Task: estimate the DFT-r2SCAN result for Sr₂Pd₂Sb in C2/c.
Answer: net magnetic moment μ 0.00 μB/atom

Task: estimate the DFT-PBEsol result for ZrMnFe in Amm2.
Answer: net magnetic moment μ 0.00 μB/atom

Q: What does DFT-r2SCAN give for Hf₃Te in P4/nmm?
A: The net magnetic moment μ is 0.00 μB/atom.

Task: estimate the DFT-r2SCAN result for Fe₂CoB₂ in P4/mbm.
Answer: net magnetic moment μ 1.24 μB/atom

Task: estimate the r2SCAN+rVV10 result for Pr2CoN3 in Immm (remark: 4f moments left out).
Answer: net magnetic moment μ 0.35 μB/atom

Task: estimate the DFT-r2SCAN result for Mg15WSi16O48 in Cm.
Answer: net magnetic moment μ 0.00 μB/atom

Task: estimate the DFT-r2SCAN result for GeNb₂O₆ in Pnma.
Answer: net magnetic moment μ 0.00 μB/atom

Task: estimate the r2SCAN+rVV10 result for CaAuBi in P6₃mc.
Answer: net magnetic moment μ 0.00 μB/atom

Task: estimate the DFT-r2SCAN result for Mg₃Zn₁₂SiTe₁₆ in I4̄m2.
Answer: net magnetic moment μ 0.00 μB/atom

Q: What does r2SCAN+rVV10 give for In₄As₃Se in Pm3̄m?
A: The net magnetic moment μ is 0.00 μB/atom.

Q: What does DFT-r2SCAN give for SrEuO₂ in R3̄m (remark: the magnetic order is undecided)?
A: The net magnetic moment μ is 1.75 μB/atom.

Task: estimate the DFT-HSE06 result for Ba₂Ta₂O₇ in Cmcm.
Answer: net magnetic moment μ 0.00 μB/atom